Task: estimate the r2SCAN result for a regular C-C bond with added H and OH near the interface of SiO2 on the polar faces of 4H-SiC (model 4) (1.1 Å into the 4H-SiC from interface 1, the Si face, (0001), of 4H-SiC against SiO2) (remark: one site in one model; a lower structure may be missing; the defect moves or rebonds away from this site; its depth differs with its charge; not checked against measurements).
Answer: binding energy (positive if bound) relative to a free H atom and a free OH radical (Fermi level at the CBM of 4H-SiC) 4.52 eV